We ran PBE on a freestanding sheet of In1 S3 Sb3 Te3 (remark: doubtful) and found that its electron affinity is 4.83 eV.